Computed values

Task: estimate the r2SCAN on r2SCAN+rVV10 geometries result for a Br atom (bonded to H, and to Zr of the surface) of intact adsorbed HBr on hydroxylated m-ZrO₂(1̄11) slab with 4.5 bridge-bonded OH per nm² of surface (surface coverage 0.75 nm⁻²) (remark: at best metastable, as a reacted form is lower).
Answer: atoms-in-molecules (AIM) charge on Br in the ground state -0.13 e, QTAIM charge of Br in the presence of the core hole, including the hole's charge 0.41 e and number of electrons gained by the adsorbate on core-hole formation from Bader analysis, which overestimates the charge transfer 0.14

Q: What does r2SCAN on r2SCAN+rVV10 geometries give for a Br atom (bonded to Si of the surface; one of 2 alike) of reacted Br2 (split into 2 × Br (on Si)) on Si(100)-(2×1), with one OH and one H on each dimer, and every OH on the same side of the row (coverage 0.85 per nm²) (remark: the surface is metastable, as it has a lower form; other products may be lower)?
A: The atoms-in-molecules (AIM) charge on Br in the ground state is -0.69 e, the QTAIM charge of Br in the presence of the core hole, including the hole's charge is 0.01 e and the number of electrons gained by the adsorbate on core-hole formation from Bader analysis, which overestimates the charge transfer is 0.28.

Q: What does DFT-r2SCAN give for one Br atom captured by the Al monovacancy in cubic rhodium aluminide (RhAl) (#221) (Br coordination: 8 Rh + 6 Al)?
A: The partial charge on bromine from Bader analysis is -0.36 e and the volume of the Br atom's Bader basin is 15.9 Å3.

Q: What does r2SCAN on r2SCAN+rVV10 geometries give for a Br atom (bonded to Hf of the surface; accepting 3 H bonds from O) of reacted HBr (split into Br (on Hf) and H (on O)) on hydroxylated monoclinic HfO2(001), with 7.6 bridging OH per nm² (coverage 0.95 per nm²) (remark: other products may be lower)?
A: The atoms-in-molecules (AIM) charge on Br in the ground state is -0.70 e, the QTAIM charge of Br in the presence of the core hole, including the hole's charge is 0.06 e and the number of electrons gained by the adsorbate on core-hole formation from Bader analysis, which overestimates the charge transfer is 0.23.